First-principles data

LAK on r2SCAN geometries gives an In atom (bonded to 6 O at 2.07 to 2.41 Å) in amorphous form of InGaZnO4 (melt-quench model no. 1, without defects) (remark: such values missed their lab check, which had only other elements; a learned potential made the glass) a ¹¹⁵In nuclear quadrupole coupling constant (C_Q) of 264 MHz.